Calculated properties

r²SCAN predicts that hexagonal ReB$_2$ has an a-axis lattice constant of 2.905 angstrom and a unit-cell parameter c of 7.480 angstrom. In the lab, ReB2 (P63/mmc) shows a = 2.9, c = 7.478 Å (hexagonal, powder).
PBE gives alpha-Ti in P63/mmc an a-axis lattice constant of 2.937 angstrom and a unit-cell parameter c of 4.659 angstrom. As measured, it has a = 2.95, c = 4.71 Å (hcp).
rev-vdW-DF2 predicts that rhombohedral CrCl$_3$ in R$\bar{3}$ has an a-axis lattice constant of 5.948 angstrom, a unit-cell parameter c of 17.10 angstrom, a theoretical density of 3.011 g/cm3, a mean distance to the closest neighbouring atom of 2.341 angstrom and an average interlayer spacing of 5.699 angstrom. In the lab, CrCl3 (R-3) shows a = 6 Å (FeCl3 type). In the lab, CrCl3 (phase not stated) shows a density of 2.95 g/cm³ (X-ray).
PBE+D3(BJ) predicts that magnesium at the copper position in tetragonal SnCuO$_2$ in P4mm (1 in 8) has an a-axis lattice constant of 3.837 angstrom, a unit-cell parameter c of 4.241 angstrom, an average distance from the dopant site to its 4 nearest neighbors of 2.031 angstrom and a volume change per atom of 2.062 %.
r²SCAN gives lithium at the magnesium position in η-MgZn$_2$ (25% Li) an a-axis lattice constant of 5.107 angstrom, a unit-cell parameter c of 8.402 angstrom, an average distance from the dopant site to its 16 nearest neighbors of 3.022 angstrom and a volume change per atom of -1.401 %.
LDA gives substitutional cadmium in cubic In in Fm$\bar{3}$m (1 in 27) an a-axis lattice constant of 4.608 angstrom, an average distance from the dopant site to its 12 nearest neighbors of 3.236 angstrom and a volume change per atom of -0.496 %.
PBEsol gives tetragonal TiMoPd$_2$Si$_4$ in P4/mmm an a-axis lattice constant of 4.125 angstrom and a unit-cell parameter c of 6.487 angstrom.
r²SCAN gives AuInO2 in R-3m an a-axis lattice constant of 3.325 angstrom, a unit-cell parameter c of 18.58 angstrom, a theoretical density of 9.630 g/cm3, a mean distance to the closest neighbouring atom of 2.085 angstrom and a smallest interatomic separation of 2.052 angstrom.
rev-vdW-DF2 gives Bi substituting for Se (next to 1 Pt and 2 Sn) in SnPtSe4 in P2/m (1 in 16) an a-axis lattice constant of 5.435 angstrom, a b-axis length of 3.865 angstrom, a unit-cell parameter c of 6.709 angstrom, an average distance from the dopant site to its 3 nearest neighbors of 2.951 angstrom and a volume change per atom of 0.685 %.
r²SCAN gives copper at the magnesium position in trigonal ordered Mg$_{0.25}$Zn$_{0.75}$O in P3m1 (1 in 4) an a-axis lattice constant of 3.252 angstrom, a unit-cell parameter c of 10.35 angstrom, an average distance from the dopant site to its 4 nearest neighbors of 1.980 angstrom and a volume change per atom of -0.085 %.
PBE gives germanium at the arsenic position (site 2 of 2) in monoclinic In$_2$Ga$_5$P$_5$As$_2$ in Cm (1 in 6) an a-axis lattice constant of 6.977 angstrom, a b-axis length of 4.027 angstrom, a unit-cell parameter c of 23.30 angstrom, an average distance from the dopant site to its 4 nearest neighbors of 2.459 angstrom and a volume change per atom of 0.094 %.
PBE+D3(BJ) predicts that I substituting for Se in 1T-PtSe2 in P-3m1 (1 in 18) has an a-axis lattice constant of 3.787 angstrom, a unit-cell parameter c of 4.913 angstrom, an average distance from the dopant site to its 3 nearest neighbors of 2.695 angstrom and a volume change per atom of 2.664 %.
PBEsol predicts that nickel at the copper position in tetragonal Al$_2$MnCu in P4/mmm (1 in 8) has an a-axis lattice constant of 2.790 angstrom, a unit-cell parameter c of 6.506 angstrom, an average distance from the dopant site to its 12 nearest neighbors of 2.618 angstrom and a volume change per atom of -0.570 %.
PBE+D3(BJ) gives trigonal ZrSnS$_2$Te$_2$ in P3m1 an a-axis lattice constant of 3.829 angstrom and a unit-cell parameter c of 12.35 angstrom.
PBEsol gives Cl substituting for S in Zr2CS MAX phase in P63/mmc (25% Cl) an a-axis lattice constant of 3.383 angstrom, a unit-cell parameter c of 12.26 angstrom, an average distance from the dopant site to its 6 nearest neighbors of 2.795 angstrom and a volume change per atom of 0.941 %.
PBEsol predicts that ZrN in P63/mmc has an a-axis lattice constant of 3.171 angstrom, a unit-cell parameter c of 5.641 angstrom, a theoretical density of 7.112 g/cm3, a mean distance to the closest neighbouring atom of 2.311 angstrom and a smallest interatomic separation of 2.311 angstrom. When ZrN (fcc, Fm-3m) is measured, the density is 7.09 g/cm³.
PBE predicts that trigonal Ga$_3$PAsSb in P3m1 has an a-axis lattice constant of 4.119 angstrom and a unit-cell parameter c of 10.11 angstrom.
PBEsol gives orthorhombic ZrPtSi$_2$ in Pmc2$_1$ an a-axis lattice constant of 3.050 angstrom, a b-axis length of 6.920 angstrom and a unit-cell parameter c of 6.139 angstrom.
PBE predicts that bismuth at the germanium position (next to 4 Si) in orthorhombic ordered Sn$_{0.125}$Si$_{0.375}$Ge$_{0.5}$ in Amm2 (under -2.4% of biaxial strain in the (010) plane ({110} on the underlying cubic axes), 12.5% Bi) has an a-axis lattice constant of 3.969 angstrom, a b-axis length of 8.575 angstrom, a unit-cell parameter c of 11.26 angstrom, an average distance from the dopant site to its 4 nearest neighbors of 2.704 angstrom and a volume change per atom of 4.144 %.
PBE gives yttrium at the barium position in tetragonal BaTi$_2$As$_2$O in P4/mmm (1 in 4) an a-axis lattice constant of 4.035 angstrom, a unit-cell parameter c of 7.146 angstrom, an average distance from the dopant site to its 22 nearest neighbors of 3.781 angstrom and a volume change per atom of -4.436 %.
r²SCAN predicts that rocksalt LiH has an a-axis lattice constant of 4.006 angstrom, a theoretical density of 0.821 g/cm3, a mean distance to the closest neighbouring atom of 2.003 angstrom and an average distance from Li to its 6 nearest neighbors of 2.003 angstrom. When LiH (Fm-3m) is measured, a = 4.086 Å (cubic) and the density is 0.776 g/cm³ (single crystal, 293 K, natural Li, flotation).
LDA predicts that phosphorus at the silicon position in rhombohedral Ge$_2$SiC in R3m (1 in 7) has an a-axis lattice constant of 3.536 angstrom, a unit-cell parameter c of 17.80 angstrom, an average distance from the dopant site to its 4 nearest neighbors of 2.302 angstrom and a volume change per atom of -0.144 %.
LDA predicts that zinc at the boron position (next to 3 As and 1 Sb) in rhombohedral B$_2$AsSb in R3m (1 in 14) has an a-axis lattice constant of 3.538 angstrom, a unit-cell parameter c of 17.45 angstrom, an average distance from the dopant site to its 4 nearest neighbors of 2.363 angstrom and a volume change per atom of 3.012 %.
PBE predicts that tetragonal CuAlGe$_2$P$_4$ in I$\bar{4}$ has an a-axis lattice constant of 5.454 angstrom and a unit-cell parameter c of 10.80 angstrom.
PBEsol predicts that arsenic at the tin position in zincblende Si$_{0.5}$Sn$_{0.5}$ (1 in 16) has an a-axis lattice constant of 5.983 angstrom, an average distance from the dopant site to its 4 nearest neighbors of 2.486 angstrom and a volume change per atom of -0.715 %.
PBE gives Zn4SeTe3 in R3m an a-axis lattice constant of 4.300 angstrom and a unit-cell parameter c of 42.02 angstrom.
PBE predicts that cadmium at the indium position (site 1 of 5) in monoclinic In$_5$AlSb$_6$ in Cm (6.67% Cd) has an a-axis lattice constant of 20.20 angstrom, a b-axis length of 4.638 angstrom, a unit-cell parameter c of 9.277 angstrom, an average distance from the dopant site to its 4 nearest neighbors of 2.825 angstrom and a volume change per atom of -0.329 %.
PBEsol predicts that Mg2GeSiN4 in Pc has an a-axis lattice constant of 5.084 angstrom, a b-axis length of 6.551 angstrom, a unit-cell parameter c of 5.380 angstrom, a theoretical density of 3.806 g/cm3, a mean distance to the closest neighbouring atom of 1.859 angstrom and a β angle of the conventional unit cell of 90.04 deg.
r²SCAN gives silicon at the phosphorus position (next to 6 Nb) in orthorhombic ordered Ta$_{0.5}$Nb$_{0.5}$As$_{0.25}$P$_{0.75}$ in Pmm2 (8.33% Si) an a-axis lattice constant of 3.364 angstrom, a b-axis length of 3.369 angstrom, a unit-cell parameter c of 11.51 angstrom, an average distance from the dopant site to its 6 nearest neighbors of 2.577 angstrom and a volume change per atom of 0.379 %.
PBE predicts that tetragonal RbTaO$_3$ in P4mm has an a-axis lattice constant of 3.851 angstrom, a unit-cell parameter c of 5.757 angstrom, a theoretical density of 6.115 g/cm3, a mean distance to the closest neighbouring atom of 2.110 angstrom and an average distance from Ta to its 5 nearest neighbors of 1.954 angstrom.
PBEsol predicts that L10 PdAu has an a-axis lattice constant of 2.827 angstrom, a unit-cell parameter c of 3.977 angstrom, a theoretical density of 15.86 g/cm3, a mean distance to the closest neighbouring atom of 2.819 angstrom and a smallest interatomic separation of 2.819 angstrom.
PBE+D3(BJ) predicts that W3MoSe8 in P-6m2 has an a-axis lattice constant of 3.280 angstrom and a unit-cell parameter c of 25.55 angstrom.